Computed values

Within r²SCAN, Na2NbSe3 [No. 2] is found to have a Bader volume averaged over Na sites of 9.3 Å^3, a Bader volume averaged over Nb sites of 14.4 Å^3 and a Bader volume averaged over Se sites of 34.3 Å^3.